DFT results

| crystal | case | method | volume [Å³ per atom] |
|---|---|---|---|
| AuCd-type MoPt | +1% strain applied along the [001] axis | PET-MAD-S 1.6 (machine-learned potential) | 15.2 |